Simulation summary

Calculations on cubic CaLiScIn [F4̄3m] with SOGGA yield a near-Fermi-level density of states (DOS, window half-width ≈ 0.2 eV) of 0.726 states/eV per atom, a mean Fermi speed of 3.075 10⁵ m/s, a VRH shear modulus G of 28.70 GPa, a VRH-averaged elastic modulus E of 70.57 GPa, a C11 of 65.63 GPa and a C12 of 32.39 GPa. Calculations on NbFe4Au [F-43m] (on the lattice of ZrFe4Au) with hybrid DFT (HSE06) yield a near-Fermi-level density of states (DOS, window half-width ≈ 0.2 eV) of 0.347 states/eV per atom, a spin polarization ratio near the Fermi energy of -0.80 % and a largest atomic spin magnetic moment of 3.135 μ_B. Calculations on LaAgN [P4/nmm] with optPBE-vdW yield a near-Fermi-level density of states (DOS, window half-width ≈ 0.2 eV) of 0.193 states/eV per atom, a VRH shear modulus G of 47.48 GPa, a VRH-averaged elastic modulus E of 120.5 GPa, a C11 of 163.2 GPa, a C12 of 70.54 GPa and a C13 of 48.03 GPa. With PBEsol+SOC, we obtain for hexagonal MgAgBi [P6₃mc] a near-Fermi-level density of states (DOS, window half-width ≈ 0.2 eV) of 0.215 states/eV per atom. Calculations on tetragonal HfAuIn [P4/nmm] with TM yield a near-Fermi-level density of states (DOS, window half-width ≈ 0.2 eV) of 0.335 states/eV per atom and a relative energy vs. the F4̄3m polymorph of 22.98 meV atom⁻¹. With MGGAC, we obtain for rhombohedral BaPdGe₂ [R3̄m] a near-Fermi-level density of states (DOS, window half-width ≈ 0.2 eV) of 0.335 states/eV per atom and a mean Fermi speed of 5.871 10⁵ m/s. With SCAN, we obtain for TiMo5 [C2/m] a near-Fermi-level density of states (DOS, window half-width ≈ 0.2 eV) of 0.528 states/eV per atom. Calculations on rhombohedral Ca₂Ag₃Sn [R3̄m] with optB88-vdW yield a near-Fermi-level density of states (DOS, window half-width ≈ 0.2 eV) of 0.502 states/eV per atom. With r2SCAN+SOC, we obtain for TiNbMo3Al [Amm2] a near-Fermi-level density of states (DOS, window half-width ≈ 0.2 eV) of 0.919 states/eV per atom. With optB86b-vdW, we obtain for hexagonal Zr₂ZnC [P6₃/mmc] a near-Fermi-level density of states (DOS, window half-width ≈ 0.2 eV) of 0.790 states/eV per atom. Calculations on tetragonal Zr₃CuZn₂ [P4mm] with DFT (LDA) yield a near-Fermi-level density of states (DOS, window half-width ≈ 0.2 eV) of 0.742 states/eV per atom. With hybrid DFT (HSE06), we obtain for trigonal ordered ZrS₁.₅Te₀.₅ [P3m1] (-0.5% biaxial strain in the (0001) plane) a near-Fermi-level density of states (DOS, window half-width ≈ 0.2 eV) of 0.159 states/eV per atom. Calculations on cubic MgHfPtZn [F4̄3m] (at 5 GPa) with LAK yield a near-Fermi-level density of states (DOS, window half-width ≈ 0.2 eV) of 0.390 states/eV per atom and a mean Fermi speed of 4.494 10⁵ m/s. Calculations on orthorhombic Ni₅Ag [Cmmm] with PBEsol+SOC yield a near-Fermi-level density of states (DOS, window half-width ≈ 0.2 eV) of 1.747 states/eV per atom, a largest atomic spin magnetic moment of 0.581 μ_B and a maximum absolute m_orb over all atomic sites of 0.057 μ_B. Calculations on TaMoCoPt [Pmmm] with WC yield a near-Fermi-level density of states (DOS, window half-width ≈ 0.2 eV) of 0.630 states/eV per atom and a mean Fermi speed of 4.806 10⁵ m/s. With optB88-vdW, we obtain for orthorhombic CaLaCoNi [Amm2] a near-Fermi-level density of states (DOS, window half-width ≈ 0.2 eV) of 0.699 states/eV per atom and a mean Fermi speed of 2.176 10⁵ m/s.